With RPBE on r²SCAN geometries, we obtain for an Zn atom occupying an Ru site in amorphous Ru50Ta50 (mean value over the sites sampled) (remark: not checked against measurements; a learned potential made the glass; only 2 sites gave a value; sites were chosen for an easy hop of the host's atom) a binding energy to a neighbouring Ru vacancy (positive if they attract) of -0.12 eV and a barrier to hop into a neighbouring Ru vacancy of 0.40 eV.